## Si(OH)₃-SiH(SiH₃)₂ (Si cluster model), second transition state of Si-Si bond cleavage by HF in aqueous solution, 3 further explicit waters, etchant at 1 mol/L, associative path; at this point: Si-Si breaks
ωB97M-V/SMD//B3LYP-D4 results
Si-Si Wiberg bond order (bond to the leaving group): 0.26
intrinsic atomic orbital charge on the central Si: 1.90 e
intrinsic atomic orbital charge on the leaving Si: -0.43 e

## β-gallium(III) oxide (C2/m, no. 12), complex of Mg substituting for Ga and a Ga self-interstitial, charge +1, spin 1/2, on the Ga site with 6 O at a mean 2.00 Å, about C1 symmetry, nucleus: O with 4 Ga at 1.91 to 2.19 Å, 2.92 Å from the atom with the most spin
PBEsol on HSE06 geometries results
remark: this charge is never the stable one
isotropic ¹⁷O hyperfine coupling a: -75.4 MHz
axial ¹⁷O hyperfine coupling b (A∥ = a + 2b): -7.91 MHz
quadrupole coupling eQVzz/h of ¹⁷O: -2.55 MHz
net spin on the atom (in its Voronoi cell): 0.061 electrons